Relaxed structures from a DFT study of the aqueous cleavage of the Sn-O bond of Sn(OH)F2-OSn(OH)3 (a cluster model of SnO2) by HCl; 3 further explicit waters, its parts already together

They can include metastable forms and fragments. Learned potentials proposed many of the starting structures.

The reactants' complex (1 Cl, 2 F, 11 H, 8 O and 2 Sn atoms, singlet), relaxed in B3LYP-D4 in a continuum of water:
24
pbc="F F F"
O -0.065 0.47 -3.428
Sn -0.403 0.857 -1.3
O -1.404 2.51 -1.673
O -1.235 -0.941 -1.099
O -0.699 1.142 0.773
Sn -0.135 0.047 2.477
O -0.801 -1.67 1.341
F 0.492 1.727 3.338
F -1.991 0.263 3.156
Cl -0.41 -2.45 -3.707
O 0.5 -1.263 3.842
O 1.558 0.918 -0.91
O 1.791 -0.078 1.47
H -0.103 -0.524 -3.654
H -1.488 2.656 -2.631
H -1.031 -1.542 -1.86
H -0.227 -2.453 1.41
H -0.979 -1.502 0.35
H 0.971 -0.813 4.563
H 1.82 0.272 0.517
H 2.107 0.577 -1.637
H 2.19 -0.966 1.47
H 0.761 0.827 -3.802
H -1.22 1.934 0.992

The products' complex (1 Cl, 2 F, 11 H, 8 O and 2 Sn atoms, singlet), relaxed in B3LYP-D4 in a continuum of water:
24
pbc="F F F"
O -1.05 -0.472 -1.706
Sn 0.815 0.65 -1.882
O -0.026 1.925 -0.558
O 0.343 0.599 -3.814
O 1.525 -0.95 -0.88
Sn -1.157 -0.833 2.27
O -2.192 -0.461 0.566
F 0.18 -1.041 3.736
F -2.303 0.354 3.396
Cl -2.326 -2.848 2.874
O 0.172 -1.981 1.012
O 2.56 1.623 -2.192
O 0.022 0.936 1.827
H -1.513 -0.454 -0.785
H 0.46 2.767 -0.533
H 1.026 1.05 -4.337
H -2.76 0.321 0.659
H 0.724 -1.52 0.271
H 0.775 -2.579 1.485
H -0.01 1.328 0.883
H 3.033 1.779 -1.359
H 0.957 0.89 2.089
H -1.72 -0.241 -2.37
H 2.463 -0.841 -0.651

An intermediate (1 Cl, 2 F, 11 H, 8 O and 2 Sn atoms, singlet), relaxed in B3LYP-D4 in a continuum of water:
24
pbc="F F F"
O -0.891 -2.432 -1.406
Sn -1.189 -0.568 -0.716
O 0.136 0.41 -2.123
O -2.844 -0.27 -1.826
O 0.524 -0.78 0.552
Sn 2.156 0.457 1.084
O 0.687 2.051 1.328
F 3.513 1.816 1.652
F 1.78 0.029 3.003
Cl 3.74 -1.347 0.862
O -2.299 -1.467 1.015
O -1.446 1.203 0.255
O 2.24 1.02 -0.878
H -0.044 -2.79 -1.095
H 1.034 0.692 -1.678
H -3.021 -1.036 -2.394
H -0.221 1.786 0.912
H -2.936 -0.869 1.445
H -2.785 -2.286 0.812
H 0.354 -0.125 -2.906
H -1.956 1.835 -0.277
H 2.477 1.957 -0.972
H 0.519 2.294 2.254
H 0.474 -1.583 1.097

A reactant or product on its own (1 Cl, 2 F, 1 H, 1 O and 1 Sn atoms, singlet), relaxed in B3LYP-D4 in a continuum of water:
6
pbc="F F F"
O 0.465 1.541 0.342
Sn -0.177 -0.232 -0.157
F -1.478 -0.898 1.127
F -1.27 0.053 -1.735
Cl 1.297 -1.958 -0.598
H 1.164 1.493 1.02
